| Compound | Symmetry | System | Functional | Remark | Result |
|---|---|---|---|---|---|
| Sc2NiGaO6 | R3 | on the lattice of Sc2NiAlO6 | r2SCAN | - | total magnetic moment per atom 0.10 μB per atom |
| rhombohedral InGaS3 | R3m | - | RPA@r2SCAN | - | enthalpy of formation -0.75 eV/atom |
| tetragonal ordered Cs0.5Rb0.5Br0.5I0.5 | P4/mmm | -3% uniaxial strain along [100], other dimensions held | optB88-vdW | - | min. optical phonon freq. at Γ (imag. as negative) 27.63 cm⁻¹ |
| tetragonal ordered Cs0.5Rb0.5MgBi | P4mm | - | mBEEF | - | electron effective mass m* 0.11 m₀ |
| trigonal MgAl2SiO6 | P-3m1 | - | LDA | doubtful: it includes the strain energy of another functional's geometry | enthalpy of formation -3.01 eV/atom |
| SrYAuS3 | C2/m | - | WC | doubtful: it includes the strain energy of another functional's geometry | enthalpy of formation -1.60 eV/atom |
| NiCo2Ge2 | P4/mbm | at 5 GPa | GAM | - | average DOS within approximately ±0.2 eV of the Fermi level 0.750 states/eV per atom |
| InAlO3 | R3c | -2% biaxial strain in the (10-10) plane | mTASK | - | calculated bandgap 4.16 eV |
| orthorhombic PtPdCo3 | Imm2 | - | HSE06 | - | average DOS within approximately ±0.2 eV of the Fermi level 0.321 states/eV per atom; electron spin polarization in an energy window around EF -25.14 %; maximum local spin moment 2.239 μB |
| rhombohedral HgMn2GeO6 | R3 | - | HSE06 | - | total magnetic moment per atom 0.20 μB per atom |
| BaCr2O4 | I41/amd | on the lattice of BaMo2O4 | PBEsol | - | calculated bandgap 0.68 eV |
| Fe3Al2 | Fdd2 | - | r2SCAN | doubtful: the average over energy may be far from the value at the Fermi level itself, and can even change the other way | average DOS within approximately ±0.2 eV of the Fermi level 0.520 states/eV per atom |